GGA-PBEsol run on TiZrSr2O6 [Pmm2] (remark: doubtful) finished: mean electron effective mass = 0.84 electron masses
GGA-PBEsol run on MgZnTe2 [R3m] finished: mean electron effective mass = 0.11 electron masses
GGA-PBE run on TiHfN2F2 [P-4m2] (remark: doubtful) finished: mean electron effective mass = 2.93 electron masses
GGA-PBEsol run on Hf2PbCaO6 [Amm2] finished: mean electron effective mass = 0.75 electron masses